Relaxed structures from a DFT study of Ni on Ga's site at the Ga core of the 90° Shockley partial in GaP (F-43m)

They can include metastable forms and reference structures, such as a clean host or a free molecule. Learned potentials proposed many of the starting structures, and made any amorphous part.

The defect in the dipole's cell (Ga287NiP288, charge -1, net moment 2 μB), relaxed in r2SCAN:
576
Lattice="18.8726 -18.9398 0.0166 21.1277 18.9398 -0.0294 0 0 15.4207" pbc="T T T"
Ga 21.856 -15.375 0.016
P 21.754 -13.012 0.01
Ga 17.304 -12.22 0.011
P 10.555 -9.866 0.017
P 17.275 -9.854 0.007
P 23.924 -9.835 0.003
Ga 19.506 -9.069 0.007
P 19.54 -6.707 0.006
P 26.161 -6.71 0.004
Ga 8.283 -5.864 0.013
Ga 21.768 -5.913 0.004
Ga 28.377 -5.948 0.02
P 21.881 -3.553 0.005
P 28.435 -3.589 0.015
P 8.213 -3.493 0.014
Ga 3.67 -2.754 0.014
Ga 17.479 -2.753 -0.001
Ga 24.108 -2.749 -0.001
P 17.781 -0.405 -0.006
Ga 1.072 0.401 0.013
Ga 20.02 0.399 -0.008
P 13.695 2.723 0.013
P 27.072 2.72 -0.011
P 34.08 2.713 -0.004
P 7.357 2.792 -0.002
P 20.315 2.754 -0.003
Ga 22.562 3.555 -0.002
Ga 36.304 3.562 -0.017
P 29.422 5.845 0.024
P 16.034 5.895 0
P 22.676 5.919 -0.001
Ga 18.246 6.687 -0.005
Ga 24.918 6.704 0.003
Ga 31.666 6.677 -0.007
P 11.671 9.057 -0.011
P 18.285 9.05 -0.002
P 24.957 9.074 -0.003
Ga 13.881 9.815 0.022
Ga 20.496 9.854 -0.009
Ga 27.196 9.868 0.006
P 20.466 12.22 -0.015
P 27.179 12.244 -0.008
Ga 16.052 12.945 -0.013
Ga 22.682 13.017 -0.016
P 22.579 15.38 -0.026
Ga 18.132 16.149 -0.026
P 3.325 -0.398 0.073
Ga 7.744 0.43 0.088
Ni 13.402 0.516 0.111
Ga 29.386 3.443 0.071
P 13.855 12.16 0.058
Ga 30.654 -2.89 0.196
P 31.249 -0.596 0.696
Ga 11.302 0.658 1.467
P 33.315 -0.599 1.619
P 11.759 -3.453 1.803
P 16.33 -16.17 1.929
Ga 18.547 -15.369 1.937
P 18.431 -13.01 1.935
P 25.046 -12.974 1.919
Ga 13.908 -12.257 1.936
Ga 20.649 -12.222 1.936
P 13.907 -9.87 1.931
P 20.614 -9.862 1.932
P 27.22 -9.853 1.918
Ga 16.151 -9.067 1.936
Ga 22.829 -9.064 1.933
Ga 29.442 -9.134 1.929
Ga 9.434 -9.036 1.948
P 29.433 -6.801 1.933
P 16.189 -6.693 1.936
P 22.857 -6.708 1.93
P 9.446 -6.64 1.939
Ga 18.438 -5.913 1.934
Ga 25.075 -5.929 1.928
Ga 11.704 -5.834 1.879
P 18.555 -3.55 1.937
P 25.162 -3.57 1.924
P 4.843 -3.523 1.947
Ga 33.749 -2.918 1.916
Ga 20.802 -2.752 1.93
Ga 27.378 -2.809 1.934
Ga 14.074 -2.67 1.886
P 21.076 -0.396 1.927
P 27.658 -0.449 1.867
P 14.376 -0.311 1.887
Ga 16.662 0.398 1.888
Ga 23.328 0.407 1.897
Ga 37.778 0.412 1.89
P 16.99 2.749 1.911
P 4.085 2.765 1.925
P 23.671 2.759 1.923
P 10.557 2.871 1.86
Ga 32.827 3.426 1.92
Ga 19.217 3.542 1.917
Ga 25.959 3.524 1.925
Ga 6.251 3.62 1.902
Ga 12.734 3.678 1.904
P 32.788 5.833 1.913
P 19.343 5.906 1.923
P 26.041 5.899 1.93
P 12.765 6.004 1.929
Ga 8.372 6.749 1.879
Ga 14.98 6.712 1.929
Ga 21.566 6.708 1.923
P 14.988 9.055 1.943
P 21.61 9.075 1.921
P 28.331 9.058 1.934
Ga 17.189 9.84 1.926
Ga 23.837 9.872 1.922
P 17.155 12.194 1.922
P 23.817 12.241 1.915
Ga 19.351 12.999 1.913
Ga 26.049 13.048 1.92
P 19.246 15.359 1.899
Ga 21.438 16.168 1.9
P 21.13 18.531 1.904
Ga 31.629 -6.052 2.028
Ga 7.08 -2.678 1.977
Ga 4.488 0.412 1.975
P 30.478 2.644 2.049
Ga 28.302 6.663 1.955
P 31.587 -3.715 2.147
P 6.792 -0.317 2.098
Ga 29.829 0.351 2.325
P 11.329 -0.369 3.626
P 36.612 -0.414 3.748
Ga 34.31 0.383 3.684
P 12.811 -6.64 3.837
P 28.325 -3.765 3.849
Ga 24.115 -2.763 3.849
Ga 10.747 -2.666 3.782
P 24.372 -0.405 3.833
Ga 1.095 0.405 3.837
Ga 26.589 0.376 3.762
P 34.051 2.733 3.823
P 13.732 2.771 3.836
P 20.313 2.757 3.846
Ga 36.299 3.549 3.818
Ga 22.562 3.555 3.846
Ga 9.473 3.673 3.806
P 22.68 5.923 3.85
P 9.465 6.009 3.806
Ga 31.672 6.67 3.85
P 24.97 9.089 3.848
Ga 20.495 9.852 3.849
P 20.463 12.215 3.841
P 27.219 12.286 3.845
Ga 22.676 13.011 3.84
P 22.566 15.372 3.829
Ga 18.131 16.169 3.814
P 19.657 -16.174 3.863
Ga 21.862 -15.376 3.87
P 15.068 -13.026 3.858
P 21.749 -13.019 3.864
Ga 17.302 -12.229 3.86
Ga 23.952 -12.223 3.861
P 10.556 -9.871 3.87
P 17.277 -9.863 3.857
P 23.91 -9.872 3.859
Ga 19.509 -9.074 3.858
Ga 26.118 -9.105 3.851
Ga 12.791 -9.032 3.854
P 26.118 -6.767 3.857
P 19.547 -6.712 3.855
Ga 28.339 -6.083 3.86
Ga 15.072 -5.862 3.855
Ga 21.772 -5.914 3.855
Ga 8.336 -5.78 3.874
P 21.888 -3.555 3.852
P 34.847 -3.621 3.858
P 15.154 -3.484 3.855
P 8.356 -3.366 3.882
Ga 3.648 -2.762 3.863
Ga 17.445 -2.737 3.856
P 3.328 -0.401 3.859
P 17.712 -0.383 3.863
Ga 13.533 0.391 3.94
Ga 19.989 0.403 3.854
P 27.061 2.712 3.875
P 7.281 2.893 3.853
Ga 15.941 3.54 3.851
P 16.042 5.901 3.857
P 29.42 5.851 3.91
Ga 11.673 6.75 3.855
Ga 18.253 6.689 3.853
Ga 24.924 6.713 3.852
P 18.286 9.049 3.85
P 11.665 9.084 3.858
Ga 13.888 9.801 3.877
Ga 27.214 9.896 3.854
P 13.873 12.137 3.911
Ga 16.052 12.961 3.853
Ga 29.392 3.457 3.971
Ga 30.444 -2.922 4.078
Ga 7.732 0.589 4.122
P 29.872 -0.615 4.612
Ga 9.933 0.593 5.209
P 27.809 -0.599 5.526
P 33.443 -0.465 5.658
Ga 37.741 0.4 5.691
P 10.521 2.834 5.704
Ga 8.37 6.745 5.749
P 19.244 15.371 5.746
P 21.135 18.542 5.73
P 16.305 -16.178 5.778
Ga 18.531 -15.381 5.788
P 18.422 -13.019 5.79
P 25.04 -12.976 5.803
Ga 13.946 -12.219 5.787
Ga 20.642 -12.23 5.792
P 20.608 -9.868 5.788
P 27.22 -9.852 5.781
P 13.926 -9.845 5.777
Ga 16.167 -9.056 5.781
Ga 22.822 -9.073 5.785
Ga 29.437 -9.112 5.805
Ga 9.437 -9.037 5.798
P 29.431 -6.776 5.81
P 16.203 -6.689 5.771
P 22.848 -6.718 5.785
P 9.448 -6.641 5.799
Ga 25.065 -5.953 5.786
Ga 18.449 -5.909 5.779
Ga 11.706 -5.827 5.785
P 4.805 -3.557 5.786
P 25.136 -3.601 5.786
P 18.572 -3.548 5.769
P 11.758 -3.437 5.788
Ga 27.35 -2.908 5.765
Ga 33.738 -2.832 5.769
Ga 7.021 -2.701 5.791
Ga 14.08 -2.682 5.825
Ga 20.819 -2.749 5.778
P 21.112 -0.395 5.766
Ga 4.299 0.399 5.829
Ga 16.669 0.401 5.837
Ga 23.357 0.414 5.77
P 4.066 2.768 5.79
P 17.014 2.755 5.784
P 23.664 2.767 5.779
Ga 19.239 3.544 5.779
Ga 25.936 3.544 5.778
Ga 32.918 3.535 5.792
Ga 6.242 3.617 5.801
Ga 12.723 3.591 5.766
P 12.749 5.943 5.772
P 19.351 5.91 5.781
P 26.035 5.914 5.785
P 32.841 5.905 5.775
Ga 14.964 6.692 5.786
Ga 21.573 6.705 5.779
Ga 28.29 6.694 5.812
P 14.983 9.038 5.8
P 21.61 9.07 5.777
P 28.326 9.078 5.788
Ga 17.188 9.828 5.777
Ga 23.836 9.86 5.776
P 17.161 12.18 5.77
P 23.805 12.225 5.768
Ga 19.351 13.007 5.765
Ga 26.032 13.024 5.768
Ga 21.439 16.177 5.753
Ga 31.641 -6.047 5.85
P 31.611 -3.707 5.92
P 6.484 -0.385 5.872
P 30.683 2.695 5.907
P 14.388 -0.333 5.973
Ga 31.297 0.395 6.179
P 9.791 -0.376 7.396
Ga 10.404 -2.672 7.625
P 24.532 -0.401 7.638
Ga 26.847 0.382 7.62
Ga 34.544 0.366 7.555
Ga 9.489 3.637 7.642
P 19.642 -16.175 7.721
Ga 21.846 -15.375 7.727
P 15.074 -13.015 7.718
P 21.75 -13.012 7.722
Ga 17.306 -12.22 7.72
Ga 23.946 -12.184 7.719
P 10.558 -9.862 7.728
P 17.277 -9.853 7.714
P 23.922 -9.834 7.716
Ga 12.801 -9.055 7.709
Ga 19.509 -9.067 7.716
Ga 26.138 -9.059 7.707
P 12.844 -6.678 7.69
P 19.546 -6.703 7.711
P 26.161 -6.707 7.716
Ga 28.381 -5.953 7.735
Ga 8.266 -5.88 7.727
Ga 15.104 -5.904 7.708
Ga 21.775 -5.908 7.714
P 28.442 -3.588 7.732
P 34.848 -3.648 7.68
P 8.178 -3.519 7.727
P 15.23 -3.546 7.701
P 21.898 -3.543 7.709
Ga 3.661 -2.755 7.725
Ga 17.5 -2.758 7.708
Ga 24.133 -2.75 7.713
P 17.84 -0.409 7.7
P 36.756 -0.421 7.653
Ga 1.06 0.4 7.727
Ga 20.068 0.402 7.699
P 27.104 2.733 7.68
P 34.082 2.71 7.703
P 7.332 2.776 7.704
P 20.332 2.759 7.708
P 13.811 2.894 7.713
Ga 16.003 3.609 7.713
Ga 22.573 3.559 7.711
Ga 36.307 3.56 7.693
P 22.68 5.921 7.71
P 29.427 5.863 7.733
P 9.459 5.978 7.669
P 16.072 5.951 7.716
Ga 11.67 6.721 7.697
Ga 18.277 6.722 7.709
Ga 24.921 6.701 7.716
Ga 31.674 6.684 7.705
P 11.667 9.059 7.705
P 18.297 9.075 7.71
P 24.955 9.069 7.709
Ga 13.882 9.805 7.727
Ga 20.505 9.868 7.703
Ga 27.191 9.861 7.718
P 20.468 12.229 7.696
P 27.166 12.231 7.703
Ga 16.054 12.943 7.692
Ga 22.682 13.021 7.696
P 22.573 15.382 7.686
Ga 18.136 16.15 7.677
P 3.307 -0.4 7.787
Ga 7.592 0.391 7.778
Ga 29.413 3.472 7.783
P 13.861 12.146 7.758
Ga 30.669 -2.9 7.905
Ga 13.383 0.596 7.949
P 31.283 -0.605 8.384
Ga 11.167 0.591 9.013
P 33.333 -0.608 9.326
P 11.777 -3.431 9.5
P 10.551 2.835 9.545
P 16.327 -16.171 9.642
P 18.43 -13.01 9.647
P 25.042 -12.98 9.631
Ga 13.913 -12.255 9.647
Ga 20.649 -12.22 9.649
P 13.912 -9.869 9.642
P 20.616 -9.859 9.643
P 27.216 -9.848 9.631
Ga 16.157 -9.069 9.646
Ga 22.83 -9.059 9.645
Ga 29.437 -9.128 9.646
P 16.2 -6.698 9.648
P 22.861 -6.701 9.642
P 9.453 -6.634 9.648
Ga 18.447 -5.914 9.643
Ga 25.08 -5.918 9.644
Ga 11.713 -5.817 9.584
P 18.578 -3.551 9.644
P 25.181 -3.558 9.643
Ga 33.765 -2.928 9.62
Ga 14.131 -2.698 9.607
Ga 20.827 -2.747 9.639
P 21.155 -0.394 9.619
P 27.728 -0.441 9.612
Ga 16.837 0.394 9.647
Ga 23.424 0.402 9.593
Ga 37.77 0.41 9.602
P 4.072 2.763 9.636
P 17.04 2.759 9.635
P 23.695 2.759 9.629
Ga 32.83 3.432 9.63
Ga 25.98 3.515 9.643
Ga 6.241 3.611 9.609
Ga 19.253 3.554 9.639
Ga 12.715 3.675 9.62
P 32.794 5.838 9.624
P 19.358 5.917 9.636
P 26.052 5.894 9.637
P 12.762 6.002 9.64
Ga 14.979 6.717 9.644
Ga 21.578 6.714 9.638
Ga 8.364 6.755 9.589
P 21.613 9.079 9.633
P 28.335 9.063 9.645
Ga 17.188 9.845 9.638
Ga 23.84 9.872 9.635
P 17.153 12.199 9.634
P 23.814 12.24 9.627
Ga 19.35 13.004 9.625
Ga 26.044 13.044 9.633
P 19.243 15.363 9.61
Ga 21.435 16.171 9.613
P 21.129 18.533 9.625
Ga 18.545 -15.369 9.652
Ga 9.44 -9.031 9.66
P 29.429 -6.794 9.655
Ga 31.637 -6.076 9.725
P 4.83 -3.53 9.659
Ga 27.405 -2.798 9.666
Ga 7.063 -2.687 9.694
P 14.644 -0.385 9.665
Ga 4.459 0.408 9.701
P 30.493 2.662 9.749
Ga 28.309 6.668 9.671
P 14.986 9.059 9.656
P 31.617 -3.752 9.83
P 6.744 -0.331 9.83
Ga 29.933 0.355 10.034
P 11.349 -0.355 11.223
Ga 34.303 0.379 11.407
P 12.818 -6.636 11.542
Ga 10.766 -2.642 11.482
P 36.609 -0.414 11.463
P 34.046 2.731 11.536
P 13.741 2.76 11.526
Ga 36.294 3.546 11.532
Ga 9.468 3.675 11.476
P 9.463 6.009 11.508
P 22.565 15.375 11.543
Ga 18.129 16.169 11.528
P 19.659 -16.174 11.579
Ga 21.865 -15.376 11.586
P 15.068 -13.027 11.57
P 21.751 -13.018 11.577
Ga 17.302 -12.229 11.573
Ga 23.954 -12.22 11.572
P 10.559 -9.869 11.581
P 17.278 -9.863 11.572
P 23.913 -9.867 11.571
Ga 19.51 -9.072 11.571
Ga 26.12 -9.092 11.564
Ga 12.793 -9.029 11.562
P 26.124 -6.752 11.572
P 19.55 -6.71 11.569
Ga 28.338 -6.038 11.579
Ga 15.083 -5.871 11.571
Ga 21.776 -5.908 11.569
Ga 8.342 -5.774 11.581
P 28.36 -3.719 11.585
P 34.846 -3.622 11.574
P 15.184 -3.504 11.575
P 21.899 -3.549 11.567
P 8.368 -3.361 11.585
Ga 3.649 -2.761 11.579
Ga 24.13 -2.753 11.573
Ga 17.473 -2.742 11.565
P 3.341 -0.399 11.604
P 17.833 -0.397 11.601
P 24.415 -0.4 11.555
Ga 1.101 0.405 11.565
Ga 13.567 0.375 11.588
Ga 20.078 0.399 11.568
Ga 26.661 0.357 11.563
P 27.072 2.712 11.593
P 20.337 2.759 11.565
P 7.284 2.88 11.555
Ga 15.945 3.54 11.557
Ga 22.583 3.553 11.561
P 29.425 5.85 11.621
P 16.043 5.903 11.567
P 22.69 5.922 11.561
Ga 11.673 6.744 11.568
Ga 18.253 6.692 11.562
Ga 24.933 6.711 11.562
Ga 31.674 6.671 11.561
P 11.666 9.08 11.571
P 18.285 9.052 11.562
P 24.975 9.088 11.558
Ga 13.886 9.804 11.593
Ga 20.495 9.855 11.56
Ga 27.218 9.898 11.566
P 13.87 12.138 11.626
P 20.462 12.218 11.553
P 27.224 12.289 11.555
Ga 16.049 12.961 11.567
Ga 22.676 13.013 11.552
Ga 30.516 -2.903 11.742
Ga 29.396 3.452 11.682
Ga 7.763 0.577 11.822
P 30.065 -0.641 12.163
Ga 10.006 0.602 12.855
P 27.815 -0.516 13.392
P 33.479 -0.464 13.403
Ga 37.736 0.399 13.407
P 10.514 2.851 13.379
P 21.131 18.541 13.447
P 16.305 -16.178 13.491
Ga 18.531 -15.38 13.501
P 18.422 -13.018 13.503
P 25.047 -12.976 13.512
Ga 13.941 -12.22 13.498
Ga 20.643 -12.228 13.504
P 20.609 -9.866 13.501
P 27.224 -9.852 13.49
P 13.924 -9.846 13.487
Ga 16.164 -9.057 13.496
Ga 22.824 -9.067 13.495
Ga 29.438 -9.104 13.513
Ga 9.439 -9.033 13.508
P 29.432 -6.769 13.519
P 16.202 -6.691 13.491
P 22.852 -6.712 13.498
P 9.456 -6.635 13.506
Ga 18.448 -5.911 13.494
Ga 25.068 -5.933 13.5
Ga 11.714 -5.816 13.487
P 18.571 -3.552 13.49
P 25.157 -3.584 13.506
P 4.822 -3.548 13.497
P 11.781 -3.428 13.483
Ga 20.818 -2.752 13.492
Ga 27.361 -2.805 13.487
Ga 33.74 -2.83 13.49
Ga 7.046 -2.698 13.499
Ga 14.101 -2.639 13.519
P 21.123 -0.399 13.501
Ga 16.668 0.387 13.506
Ga 23.36 0.408 13.49
P 16.999 2.743 13.492
P 4.084 2.769 13.503
P 23.671 2.764 13.496
Ga 19.225 3.539 13.489
Ga 25.944 3.545 13.497
Ga 32.904 3.526 13.505
Ga 6.26 3.617 13.505
Ga 12.726 3.554 13.473
P 12.752 5.919 13.479
P 19.347 5.904 13.489
P 26.038 5.916 13.497
P 32.838 5.899 13.486
Ga 8.377 6.744 13.455
Ga 14.957 6.688 13.497
Ga 21.572 6.702 13.488
Ga 28.293 6.691 13.524
P 14.979 9.037 13.515
P 21.61 9.068 13.485
P 28.33 9.078 13.5
Ga 17.184 9.825 13.49
Ga 23.837 9.861 13.485
P 17.157 12.178 13.484
P 23.811 12.228 13.478
Ga 19.348 13.005 13.478
Ga 26.04 13.03 13.478
P 19.241 15.37 13.462
Ga 21.436 16.176 13.468
Ga 31.639 -6.034 13.566
P 31.612 -3.699 13.633
P 6.575 -0.373 13.626
Ga 4.362 0.405 13.562
P 30.674 2.676 13.618
P 14.387 -0.29 13.654
Ga 31.309 0.373 13.842
P 10.047 -0.317 15.117
Ga 10.455 -2.659 15.333
Ga 26.717 0.364 15.299
Ga 34.557 0.374 15.286
Ga 9.513 3.642 15.341
P 19.651 -16.174 15.43
P 15.072 -13.014 15.428
Ga 23.949 -12.184 15.425
Ga 12.798 -9.054 15.418
Ga 26.14 -9.061 15.416
P 12.838 -6.676 15.399
Ga 15.093 -5.887 15.42
P 34.843 -3.648 15.403
P 15.209 -3.525 15.417
P 24.429 -0.402 15.407
P 36.761 -0.422 15.374
Ga 15.894 3.531 15.406
P 9.472 5.981 15.378
Ga 11.683 6.719 15.4
